Calculated properties

Task: estimate the PBEsol on rescaled r2SCAN geometries result for a self-supporting film (orientation (110), thickness 0.88 nm) of copper (Cu) (space group No. 225) (7 atomic layers) (remark: this method missed its lab check on elements' work functions).
Answer: work function 4.44 eV

Q: What does rev-vdW-DF2 give for an adlayer of 1,5-cyclooctadiene on the Rh(211) surface (1.78 nm² cell, cod: 1,5-cyclooctadiene) (remark: a forced packing, past saturation)?
A: The WF at 3.4 per nm² is 3.91 eV and the average QTAIM (Bader) charge per adsorbate at 3.4 nm⁻² is -0.15 e.

Q: What does rev-vdW-DF2 give for a layer of adsorbed SiF on Si-terminated C49 TiSi<sub>2</sub>(021) (lattice parameters a < c < b) (1.36 nm² cell) (remark: at best metastable in rev-vdW-DF2)?
A: The WF at 13.3 per nm² is 6.52 eV and the average QTAIM (Bader) charge per adsorbate at 13.3 nm⁻² is -0.09 e.

Task: estimate the rev-vdW-DF2 result for Al adatom layer on the (100) face of iridium (1.19 nm² cell).
Answer: WF at 6.7 per nm² 3.72 eV, average QTAIM (Bader) charge per adsorbate at 6.7 nm⁻² 1.46 e, WF at 8.4 per nm² 4.09 eV, average QTAIM (Bader) charge per adsorbate at 8.4 nm⁻² 1.40 e, WF at 10.1 per nm² 4.42 eV and average QTAIM (Bader) charge per adsorbate at 10.1 nm⁻² 1.35 e

Q: What does r2SCAN+rVV10 give for a full inhibitor layer of 1-hexyne (bound by BuCCH → C6H9* + ½ H2) on bare W(110) (1.48 nm² cell, 5.4 molecules per nm²) (remark: the full layer's count is a toss-up)?
A: The work function is 3.54 eV.

Task: estimate the rev-vdW-DF2 result for NH<sub>2</sub>/Ru(10-15) (1.35 nm² cell).
Answer: WF at 13.3 per nm² 2.76 eV, average QTAIM (Bader) charge per adsorbate at 13.3 nm⁻² -0.37 e, WF at 14.8 per nm² 2.71 eV and average QTAIM (Bader) charge per adsorbate at 14.8 nm⁻² -0.35 e

Task: estimate the r²SCAN result for a suspended 2.04 nm diameter [110]-oriented nanowire of elemental silver (Ag) (space group No. 225) (55 atoms per repeat) (remark: this method missed its lab check on elements' work functions).
Answer: work function 4.24 eV

Task: estimate the rev-vdW-DF2 result for NH-covered Mo/Si-terminated tetragonal MoSi<sub>2</sub>(110) (1.25 nm² cell) (remark: the surface itself rearranges; may be far too high, as forms that rebuild the surface were set aside).
Answer: WF at 14.4 per nm² 3.49 eV and average QTAIM (Bader) charge per adsorbate at 14.4 nm⁻² -1.39 e

Task: estimate the rev-vdW-DF2 result for adsorbed layer of F atoms on Si-terminated CoSi<sub>2</sub>(111) (1.12 nm² cell) (remark: the surface itself rearranges).
Answer: WF at 13.5 per nm² 6.94 eV and average QTAIM (Bader) charge per adsorbate at 13.5 nm⁻² -0.83 e

Task: estimate the rev-vdW-DF2 result for an adlayer of NH3 on Si-terminated Mo5Si3(110) (1.01 nm² cell).
Answer: WF at 4.0 per nm² 2.61 eV, average QTAIM (Bader) charge per adsorbate at 4.0 nm⁻² -0.02 e, WF at 5.0 per nm² 2.26 eV and average QTAIM (Bader) charge per adsorbate at 5.0 nm⁻² -0.06 e

Q: What does RPBE on rescaled r2SCAN geometries give for a self-supporting film (orientation (110), thickness 0.61 nm) of nickel monoaluminide (NiAl) (space group No. 221) (3 atomic layers, with 8.6 H atoms/nm² adsorbed in an ordered layer on the top face) (remark: this method missed its lab check on elements' work functions)?
A: The average work function of the top and bottom surfaces is 4.46 eV.

Q: What does rev-vdW-DF2 give for an adlayer of CH on Hf/N-terminated HfN(100) (1.03 nm² cell) (remark: the program warned about an electronic state)?
A: The WF at 1.0 per nm² is 3.01 eV, the average QTAIM (Bader) charge per adsorbate at 1.0 nm⁻² is -0.58 e, the WF at 5.8 per nm² is 3.51 eV, the average QTAIM (Bader) charge per adsorbate at 5.8 nm⁻² is -0.57 e, the WF at 7.8 per nm² is 3.76 eV and the average QTAIM (Bader) charge per adsorbate at 7.8 nm⁻² is -0.59 e.

Q: What does rev-vdW-DF2 give for an adlayer of NiCp on Ni(111) (1.32 nm² cell) (remark: lies above a mixture of thinner and denser layers in rev-vdW-DF2)?
A: The WF at 2.3 per nm² is 3.96 eV and the average QTAIM (Bader) charge per adsorbate at 2.3 nm⁻² is -0.13 e.

Q: What does rev-vdW-DF2 give for an adlayer of CH3 on Sc/Si-terminated ScSi(010) (axes c < a < b) (1.16 nm² cell)?
A: The WF at 6.9 per nm² is 4.33 eV, the average QTAIM (Bader) charge per adsorbate at 6.9 nm⁻² is -0.61 e, the WF at 8.6 per nm² is 4.58 eV, the average QTAIM (Bader) charge per adsorbate at 8.6 nm⁻² is -0.59 e, the WF at 13.8 per nm² is 4.52 eV and the average QTAIM (Bader) charge per adsorbate at 13.8 nm⁻² is -0.64 e.

Task: estimate the PBEsol on rescaled r2SCAN geometries result for a self-supporting film (orientation (110), thickness 0.91 nm) of tungsten disilicide (WSi<sub>2</sub>) (space group No. 139) (4 atomic layers) (remark: this method missed its lab check on elements' work functions).
Answer: work function 4.42 eV

Q: What does r2SCAN+rVV10 give for a full inhibitor layer of ethanethiol (bound by EtSH → C2H5S* + ½ H2) on clean (100)-oriented TiN surface (1.78 nm² cell, 5.0 molecules per nm²)?
A: The work function is 4.13 eV.